We ran DFT-r2SCAN on one oxygen atom introduced into the amorphous TiN structure (mean of the model structures) (remark: not checked against measurements; leaves out a cell with no converged saddle; a learned potential made the glass) and found that its zero-point correction to the activation energy of permeation (from triplet O2 gas) is 0.03 eV.